First-principles data

ωB97M-V//ωB97X-D3(BJ) run on dissociative electron attachment to gas-phase RuOI2 yielding I⁻ and RuOI (remark: not checked against measurements; unsure, as CCSD(T) disagrees; a ground state's spin is unsure) finished: thermochemical threshold energy at 0 K = -0.68 eV
ωB97M-V//ωB97X-D3(BJ) run on gas-phase ion-pair formation e⁻ + SiMe3(nBu) → SiMe3⁻ + nBu⁺ (rearranged) + e⁻ (remark: not checked against measurements) finished: thermochemical threshold energy at 0 K = 9.91 eV
r2SCAN-D4//PBE0-D3(BJ) run on gas-phase reaction Al(OEt)3 + HF → AlF(OEt)2 + EtOH (remark: not checked against measurements) finished: reaction enthalpy at 298 K = -47.1 kJ/mol
scalar-relativistic CCSD(T) run on an isolated pair of neutral Mo and Bi atoms, lowest electronic state found, head-on collision, by centre-of-mass energy (remark: not checked against measurements) finished: distance of closest approach (at 300 eV) = 1.003 Å, distance of closest approach (at 1000 eV) = 0.750 Å, distance of closest approach (at 3000 eV) = 0.547 Å